Calculated properties

r2SCAN-D4/SMD//B3LYP-D4 with no outer waters run on aqueous reaction [WO3(OH)]⁻ + C3H6O3 → [WO2(C3H4O3)(OH)(H2O)]⁻, ligand, in any protonation state: L-lactate (remark: not checked against measurements, and ωB97M-V/SMD's mean absolute error on binding constants is 9.3 log units) finished: log K at 25 °C = 6.4
PBE0-D3(BJ)/SMD//B3LYP-D4 run on scission of the Sn-O bond of Sn(OH)3-OIn(OH)2(H2O) by H3PO4 in aqueous medium, with Sn(OH)3-OIn(OH)2(H2O) a cluster model of an oxide of In, Ga, Zn or Sn such as IGZO or ITO, 3 additional explicit water molecules, 1 M etchant, alternative to the lowest pathway found, incoming group binds to the metal first (remark: this method missed its lab check; the metal has fewer neighbors than in many solids, so may react far more easily than its film; the metal may hold too few waters; ωB97M-V's barriers on metals are below measured ones; forms with a further bridge, which can be much lower, were left out) finished: maximum Gibbs energy rise from the reactants or any minimum to a later transition state at 25 °C = 60.4 kJ/mol
HSE06 on r2SCAN+rVV10 geometries run on antipolar orthorhombic (Pbca) HfO2 with Gd on 6.25% of the cation sites and compensating vacancies on 1.56% of the O sites, clamped to the polar phase's (111) plane at -1% biaxial strain, in its own lowest orientation, one quasi-random Hf30Gd2O63 cell (remark: not checked against measurements; 4f levels left out) finished: calculated E_gap (counting any defect levels) = 5.57 eV
HSE06 on r2SCAN geometries run on amorphous In-Ga-O with In:Ga = 3:1, In atom (bonded to 5 O; 2.75 Å from the defect) at interstitial H (charge +1; as a hydroxyl; nearest metals Ga at 2.4 Å, In at 2.6 Å, In at 2.7 Å, In at 2.8 Å and In at 3.1 Å) (remark: such values missed their lab check, which had only other elements; a learned potential made the glass) finished: quadrupole coupling constant C_Q of ¹¹⁵In = 247 MHz
r2SCAN+rVV10 run on WO3 (amorphous), reaction W-O + HBr → W-Br + H-O of one molecule with one W-O bond, at one 1.7 Å bond picked for a low transition state, with the attacked W bonded to 4 O, and the leaving O to 1 W (remark: a learned potential made the glass; its cells are open ones, with large voids; the molecule splits at another bond first; the attacked bond doesn't fully break) finished: calculated Γ–Γ gap of the periodic cell in the product configuration = 2.13 eV
TASK on r2SCAN geometries run on bulk InAs (F-43m) in which 1.56% of the indium sites are occupied by thallium (impurity density 2.8×10²⁰ cm⁻³), ordered neutral dopants, r2SCAN+rVV10 lattice parameters of the pristine host, spin-orbit coupling neglected (remark: not checked against measurements) finished: folding-corrected conduction band slope dE/dk relative to the undoped band's, at the energy one electron per dopant would fill up to = 0.98, Bloch character of the unfolded conduction band at the filling level for one electron per dopant atom = 96 %, fraction of conduction-band weight on thallium at the level one electron per dopant would fill to = 8.4 %, percentage contribution of the replaced atom to the undoped conduction band, at the level it would fill to if each dopant gave one electron = 0.9 %
binary-encounter-Bethe (BEB) theory on G0W0 levels//ωB97X-D3(BJ) run on gaseous TiCp(OH), name: (cyclopentadienyl)(hydroxo)titanium (remark: not checked against measurements) finished: σ_max (total electron-impact ionization) = 18.7 Å², E(σ_max) for electron-impact ionization = 74 eV
G0W0@ωB97X-D3(BJ)//ωB97X-D3(BJ) run on gaseous ZnEt(OtBu), name: (tert-butoxo)(ethyl)zinc finished: BE of occupied level 1 (levels counted from the highest, degeneracies grouped) = 9.4 eV
PBEsol on r2SCAN geometries run on W(110)/m-HfO2(010)/W(110) MIM structure with 5.6 added oxygen atoms per nm², O vacancy (3.9 Å into the monoclinic HfO2(010) from the electrode's outer plane; nearest its centre are O at 2.0 Å, O at 2.2 Å and Hf at 2.2 Å) in a stack (remark: atoms' shifts narrowly missed their lab check; one small model of the interface; includes a wider rearrangement of the stack) finished: defect-induced initial-state O 1s CLS of a single atom at 2.7 Å from the centre of the defect = 0.04 eV, defect-induced initial-state Hf 4f CLS of a single atom at 2.8 Å from the centre of the defect = -0.72 eV, defect-induced initial-state O 1s CLS of a single atom at 2.9 Å from the centre of the defect = -0.09 eV, change in O 1s binding energy on introducing the defect (initial-state model, 2-atom average at 3.0 Å from the defect centre) = 0.04 eV, initial-state O 1s core-electron binding energy shift (ΔCEBE) induced by the defect on one atom lying 3.2 Å from its centre, the lower in value of 2 classes at that radius = -0.70 eV, defect-induced O 1s core-level binding energy shift (initial-state approximation, single atom at 3.2 Å from the defect centre, higher-valued of 2 groups there) = -0.35 eV
DFT-r2SCAN run on Ge vacancy near the interface of HfO2/SiO2 on Si0.75Ge0.25(001) pseudomorphically strained to Si, depth 7.3 Å into Si0.75Ge0.25 from interface 4 (bottom Si0.75Ge0.25(001)/SiO2 interface), bonded to 1 Ge and 3 Si (remark: one site in one model; a nearby site is lower; a lower state of another sort isn't counted; the defect moves or rebonds away from this site; not converged with the cell's size; the same calculation in HSE06 missed its lab check) finished: spacing of the (q/q−1) and (q+1/q) charge transition levels, U_eff = ε(q/q−1) − ε(q+1/q), at q = +1 = 0.27 eV, spacing of the (q/q−1) and (q+1/q) charge transition levels, U_eff = ε(q/q−1) − ε(q+1/q), at q = 0 = 0.30 eV
DD-r2SCAN run on cubic indium(III) oxide, complex formed by Mg at the In position and Zr at the In position (MgIn–ZrIn), energetically preferred configuration in each charge state (remark: the supercell may bias an open shell's anisotropy; not checked against measurements) finished: lower bound over defect orientations of the formation energy change per unit tensile biaxial strain in the (001) plane, charge +1, Fermi level at VBM = 11 meV/%, maximum dE_f/dε over defect orientations for biaxial tensile strain in the (001) plane, q = +1, EF at the VBM = 75 meV/%, rate of change of the formation energy with uniaxial-stress tensile strain along [110], q = +1, Fermi energy at the valence band edge, lowest value over orientations = -4 meV/%, max ∂E_form/∂ε for [110] uniaxial stress, tension positive, maximum taken over orientations, charge state q = +1, εF = VBM = 28 meV/%
rev-vdW-DF2 run on elementary step Si2H6* → 2 SiH3* over Ru(0001) in the presence of 1.9 coadsorbed acac ligands per nm², 1.59 nm² cell, acac: acetylacetonate (remark: this method missed its lab check on clean surfaces' barriers; a bond is so stretched that an adsorbate may be little more than its pieces; the barrier may be too high, as the path starts above the reactants' lowest state; an earlier saddle may be higher) finished: activation energy of the reverse reaction from the separately adsorbed products = 1.07 eV
RPBE//rev-vdW-DF2 run on the reaction Ti(CH3)2Cp2* → Ti(CH3)2(Cp)* + (Cp)* on Si-terminated C54-TiSi2(111) precovered with 8.8 Si per nm², 1.82 nm² cell (remark: the search may have missed a lower arrangement of the layer; it binds differently on the clean surface) finished: ΔETS relative to the clean surface (gas-phase reference for both) = -0.03 eV
DFT-r2SCAN run on amorphous Ga-Zn oxide (Ga:Zn = 1:2), Zn atom (with a share of the trapped electrons; neighbours O at 1.93, 1.98 and 1.99 Å; nearest metal Ga at 2.47 Å; 1.51 Å from the defect) at an O vacancy (charge 0; the missing O was bonded to 1 Ga and 2 Zn; nearest metals Ga at 1.5 Å, Zn at 1.5 Å, Zn at 2.1 Å, Ga at 3.2 Å and Zn at 3.4 Å) (remark: a learned potential made the glass) finished: excess s-electron population in the atomic sphere over that of the same atom in the absence of the defect = 0.05
G0W0@ωB97X-D3(BJ)//ωB97X-D3(BJ) run on gaseous MgEtCl, name: chloro(ethyl)magnesium (remark: not checked against measurements) finished: BE of occupied level 2 (levels counted from the highest, degeneracies grouped) = 11.3 eV, BE of occupied level 3 (levels counted from the highest, degeneracies grouped) = 12.4 eV, BE of occupied level 4 (levels counted from the highest, degeneracies grouped) = 12.5 eV, BE of occupied level 5 (levels counted from the highest, degeneracies grouped) = 12.8 eV, BE of occupied level 6 (levels counted from the highest, degeneracies grouped) = 14.5 eV, BE of occupied level 7 (levels counted from the highest, degeneracies grouped) = 15.1 eV
r2SCAN ΔSCF on r2SCAN+rVV10 geometries run on hydroxylated (001) surface of monoclinic HfO2 with 7.6 bridging OH groups per nm², O atom (bonded to O and Hf of the surface; accepting an H bond from O) of adsorbed atomic O, θ = 0.95 nm⁻² (remark: not checked against measurements; less sure, as electrons probably drifted into a level that the hole pulls down) finished: O 1s XPS peak shift in binding energy, referenced to O with 2 bonded H neighbours in H2O vapour = -3.17 eV, core-hole screening part of the O 1s CLS relative to O coordinated to 2 H in an isolated H2O molecule = -3.86 eV
r2SCAN on HSE06 geometries run on carbon (Fd-3m, #227), complex formed by Al on a lattice site and N on a lattice site (AlC–NC), charge -1, spin 1/2, about Cs symmetry, nucleus: C with 4 C at 1.49 to 1.55 Å, 1.49 Å from the atom with the most spin, mean of 2 alike (remark: in a test radical the isotropic part was over 25% off the all-electron value) finished: A_iso(¹³C) = -26.1 MHz, dipolar ¹³C hyperfine coupling constant T (A∥ = a_iso + 2T) = 0.88 MHz
DFT-PBEsol run on Mo(110) (clean), band of the skeletal bend at CH bonded to two C and Ru (mixed with the bend of CH bonded to two C and Ru; skeletal bend at Ru bonded to five C and four Mo; the higher in wavenumber of 2 such; 2 modes per cell) at the reacting site after the step RuCp2 → Ru(C5H5)* + C5H5*, cell area 1.1 nm² (remark: not checked against measurements; the product may have lower forms) finished: IR intensity per cell with the field normal to the surface = 0.2 km/mol
RPBE//r2SCAN+rVV10 run on amorphous Al2O3 with an unpassivated surface, ligand transfer O* + NbCl5 → O-NbCl4* + Cl*, which hands Cl to a top Al atom (originally bonded to 3 O), 1.11 nm² surface cell (remark: not checked against measurements; a higher saddle may lie on the way; a ligand has nearly transferred in the adsorbed state; one patch of a glass that a learned potential made) finished: activation energy from the adsorbed state = 0.98 eV
DFT-r2SCAN run on tungsten carbide (P-6m2, #187), WC-type, equibiaxial tensile strain in the (11-20) plane, relaxed along the plane normal finished: true stress averaged over the two in-plane directions at ε_biax = 0.8% = 7.26 GPa, true stress averaged over the two in-plane directions at ε_biax = 2% = 17.6 GPa, true stress averaged over the two in-plane directions at ε_biax = 4% = 32.7 GPa, true stress averaged over the two in-plane directions at ε_biax = 6% = 45.2 GPa, true stress averaged over the two in-plane directions at ε_biax = 8% = 55.1 GPa, true stress averaged over the two in-plane directions at ε_biax = 10% = 62.3 GPa
RPBE//rev-vdW-DF2 run on SiH2I2(ads) → SiHI2(ads) + H(ads) on Si-terminated CoSi2(111), iPr-amd-precovered at 1.3 nm⁻², 1.49 nm² cell, iPr-amd: N,N'-diisopropylacetamidinate (remark: not checked against measurements) finished: ΔE of reaction with adsorbates at infinite separation = 0.02 eV
HSE06 on r2SCAN geometries run on amorphous In-Ga-Zn oxide (In:Ga:Zn = 1:1:2), In atom (bonded to 4 O; 3.74 Å from the defect) at an O vacancy holding one H (charge +1; as H on metal; the missing O was bonded to 2 Ga and 1 Zn; nearest metals Ga at 1.8 Å, Zn at 2.2 Å, Ga at 2.9 Å, Zn at 3.1 Å and Zn at 3.2 Å) (remark: such values missed their lab check, which had only other elements; a learned potential made the glass; includes a lasting rearrangement of the glass; the sign means little, as η is near 1) finished: quadrupole coupling constant C_Q of ¹¹⁵In = 283 MHz
r2SCAN+rVV10 run on Mo(110)/wz-ZnO(0001)/Mo(110) heterostructure under short-circuit conditions, 8 cation monolayers thick, bcc molybdenum strained to fit the film, single domain (remark: this method missed its lab check; an interface reacted; carriers spilled into the film in r2SCAN+rVV10, so barriers and fields reflect a pinned band edge, not the interface; includes any change in the interface's bonding) finished: n-type SBH difference between polarization states (away from minus toward the electrode) = -0.11 eV, effective screening length = -0.006 angstrom
r2SCAN with semicore states run on amorphous In-Zn oxide (In:Zn = 5:1), In atom (bonded to 5 O at 2.10 to 2.17 Å), defect-free, quenched sample 6 (remark: such values missed their lab check, which had only other elements; a learned potential made the glass) finished: quadrupole coupling constant C_Q of ¹¹⁵In = 316 MHz